At the r2SCAN on r2SCAN+rVV10 geometries level, a C atom (bonded to H and 2 C, and to Si of the surface) of intact adsorbed Ru(EtCp)2 on bare NiSi (010) substrate (Pnma axes, b < a, c) (surface coverage 0.44 nm⁻²) (remark: the thin slab distorts; the surface is metastable, as it has a lower form; partly dissociated, with a bond stretched by over 18%) shows a Bader effective charge of carbon in the ground state of -0.57 e, a final-state Bader charge of C, including the core-hole charge of -1.34 e and a Bader electrons gained by the adsorbate upon core-hole creation (overestimates the charge transfer) of 0.62.
According to r2SCAN on r2SCAN+rVV10 geometries, a C atom (in C3H9NOZr; bonded to 3 H and C) of the adsorbed product of the step (O)2Zr(NEtMe)2* + H2O → (O)2Zr(NEtMe)(OH)* + HNEtMe (earlier: Zr(NEtMe)4 binds at O-H and loses NEtMe as HNEtMe, then the grafted group loses NEtMe as HNEtMe to another O-H) on (-111)-oriented monoclinic ZrO<sub>2</sub> after surface hydroxylation (4.5 × 10¹⁴ OH/cm² in bridging sites) (surface coverage 0.75 nm⁻²) (remark: the product may have lower forms) has a Bader effective charge of carbon in the ground state of 0.00 e, a final-state Bader charge of C, including the core-hole charge of -1.13 e and a Bader electrons gained by the adsorbate upon core-hole creation (overestimates the charge transfer) of 0.14.
According to r2SCAN on r2SCAN+rVV10 geometries, a C atom (in CH3; bonded to 3 H, and to 3 Mo of the surface) of reacted ZnMe2 (split into CH3Zn (on Mo) and CH3 (on Mo)) on bare Mo(110) surface (surface coverage 0.89 nm⁻²) (remark: other products may be lower) has a Bader effective charge of carbon in the ground state of -0.54 e, a final-state Bader charge of C, including the core-hole charge of -1.29 e and a Bader electrons gained by the adsorbate upon core-hole creation (overestimates the charge transfer) of 0.61.
At the r2SCAN on r2SCAN+rVV10 geometries level, a C atom (bonded to 3 H and C; one of 5 alike) of intact adsorbed Ta(OEt)5 on hydroxylated alpha-phase Al<sub>2</sub>O<sub>3</sub> (0001) with 15.3 × 10¹⁴ bridging OH groups per cm² (surface coverage 0.73 nm⁻²) shows a Bader effective charge of carbon in the ground state of 0.06 e, a final-state Bader charge of C, including the core-hole charge of -1.08 e, a Bader electrons gained by the adsorbate upon core-hole creation (overestimates the charge transfer) of 0.08 and a CLS_max − CLS_min for C 1s over like atoms (initial state) of 0.39 eV.
At the r2SCAN level, Ca replacing Si in 4H-silicon carbide (4H polytype, charge -2, on the Si site with 4 C at 1.88 to 1.89 Å, atom: C with 3 Si at 1.79 to 1.80 Å and 1 Ca at 2.24 Å, 2.2 Å from the defect) shows a ground-state partial charge on carbon from Bader analysis of -2.70 e and a defect-induced change in the Bader charge on carbon of 0.03 e.
At the r2SCAN on r2SCAN+rVV10 geometries level, a C atom (bonded to 3 H and C; one of 6 alike) of intact adsorbed W(NtBu)2(NMe2)2 on structurally distorted (100)-oriented cubic TaN with a bare surface (surface coverage 0.65 nm⁻²) (remark: the thin slab distorts; the surface is metastable, as it has a lower form; at best metastable, as a reacted form is lower; a bond of the surface opens) shows a Bader effective charge of carbon in the ground state of 0.05 e and a CLS_max − CLS_min for C 1s over like atoms (initial state) of 0.54 eV.
According to r2SCAN on r2SCAN+rVV10 geometries, a C atom (bonded to 2 H, C and Si) of intact adsorbed Si(nPr)(OMe)3 on hydroxylated anatase TiO2(001), with 4.7 terminal OH per nm² (coverage 0.78 per nm²) (remark: the real surface's full reconstruction is left out) has a Bader effective charge of carbon in the ground state of -0.65 e, a final-state Bader charge of C, including the core-hole charge of -1.34 e and a Bader electrons gained by the adsorbate upon core-hole creation (overestimates the charge transfer) of 0.16.
According to r2SCAN on r2SCAN+rVV10 geometries, a C atom (bonded to 3 H and In; C-In 2.17 Å) of intact adsorbed InMe3 on bare GaN(10-10) (coverage 1.01 per nm²) (remark: at best metastable, as a reacted form is lower) has a Bader effective charge of carbon in the ground state of -0.41 e, a final-state Bader charge of C, including the core-hole charge of -1.21 e and a Bader electrons gained by the adsorbate upon core-hole creation (overestimates the charge transfer) of 0.17.
According to r2SCAN on r2SCAN+rVV10 geometries, a C atom (bonded to 3 C) of intact adsorbed Pt(MeCp)Me3 on bare Ru(0001) surface (surface coverage 0.99 nm⁻²) (remark: partly dissociated, with a bond stretched by over 18%; at best metastable, as a reacted form is lower) has a Bader effective charge of carbon in the ground state of -0.06 e, a final-state Bader charge of C, including the core-hole charge of -1.21 e and a Bader electrons gained by the adsorbate upon core-hole creation (overestimates the charge transfer) of 0.75.
At the r2SCAN on r2SCAN+rVV10 geometries level, a C atom (in CH3; bonded to 3 H, and to Zn of the surface) of the adsorbed product of the step AlMe2(OiPr) → AlMe(OiPr)* + Me* on bare wurtzite ZnO(10-10) (coverage 0.75 per nm²) (remark: the product may have lower forms) shows a Bader effective charge of carbon in the ground state of -0.26 e, a final-state Bader charge of C, including the core-hole charge of -1.19 e and a Bader electrons gained by the adsorbate upon core-hole creation (overestimates the charge transfer) of 0.40.
At the r2SCAN on r2SCAN+rVV10 geometries level, a C atom (in C2H6Al; bonded to 3 H and Al; C-Al 1.95 Å) of the adsorbed product of the step AlHMe2 → AlMe2* + H* on bare Co(0001) surface (surface coverage 1.19 nm⁻²) (remark: the product may have lower forms) shows a Bader effective charge of carbon in the ground state of -0.72 e, a final-state Bader charge of C, including the core-hole charge of -1.36 e and a Bader electrons gained by the adsorbate upon core-hole creation (overestimates the charge transfer) of 0.56.
According to r2SCAN on r2SCAN+rVV10 geometries, a C atom (in C2H6N; bonded to 3 H and N; one of 2 alike) of the adsorbed product of the step Ti(NMe2)4 → Ti(NMe2)3* + NMe2* on clean Ge(100)-p(2×2) with buckled dimers (surface coverage 0.78 nm⁻²) (remark: the product may have lower forms) has a Bader effective charge of carbon in the ground state of 0.38 e, a final-state Bader charge of C, including the core-hole charge of -0.76 e, a Bader electrons gained by the adsorbate upon core-hole creation (overestimates the charge transfer) of 0.17 and a CLS_max − CLS_min for C 1s over like atoms (initial state) of 0.12 eV.